[r²SCAN] Nb2O3F3 (space group R-3m): elastic constant C11 = 250 GPa, elastic constant C12 = 95.2 GPa, elastic constant C13 = 132 GPa, elastic constant C33 = 188 GPa, elastic constant C44 = 116 GPa, elastic constant C14 = -61.4 GPa
[r²SCAN+rVV10] Sc2InTe4 (space group Cmcm): worst-axis ρ_0λ = 356 ×10⁻¹⁶ Ω m²
[HSE] TlMg2In2Cl7 (space group C2/m): computed VBM–CBM gap = 4.0 eV
[r²SCAN] ZrNi4Sn (space group F-43m): elastic constant C11 = 253 GPa, elastic constant C12 = 144 GPa, elastic constant C44 = 84.0 GPa
[r²SCAN] Ca2IrZn (space group Amm2): number of electrons in occupied 5d states per Ir atom = 8.8, DOS-weighted average of E − E_F over occupied Ir 5d states = -1.89 eV, number of electrons in occupied 3d states per Zn atom = 10, DOS-weighted average of E − E_F over occupied Zn 3d states = -7.40 eV
[HSE] MgBe2Te3 (space group Cc): computed VBM–CBM gap = 2.8 eV
[HSE] ordered SbTe0.5Se2.5 (space group Cmcm): computed E_gap with SO coupling = 0.00 eV
[r²SCAN + SOC] NaCdSbS3 (space group C2/c): SOC-corrected r2SCAN band gap = 1.92 eV
[r²SCAN] tetragonal magnesium cobalt hydride: effective mass of electrons = 0.67 m_e
[r²SCAN] double perovskite Eu2MgIrO6: formation energy from the elements = -2.5 eV per atom
[r²SCAN] Sr2Ir3ZnGa4 (space group P-4m2): imaginary part of the interband dielectric function at 0.5 eV = 72, imaginary part of the interband dielectric function at 0.75 eV = 68, imaginary part of the interband dielectric function at 1 eV = 39, imaginary part of the interband dielectric function at 1.25 eV = 25, imaginary part of the interband dielectric function at 1.5 eV = 23, imaginary part of the interband dielectric function at 2 eV = 16
[r²SCAN+rVV10] PdPt2Bi4 (space group C2/m): NN Pt–Bi separation = 2.75 Å, NN Pd–Bi separation = 2.82 Å